{"compound": "boundary diffusion of Hf in hcp Ru along the (10-11)[1-210] symmetric tilt boundary", "method": "PBEsol", "remark": "the same calculation in r2SCAN missed its lab check", "segregation energy from its most stable site in bulk Ru (negative if bound) [eV]": -0.56}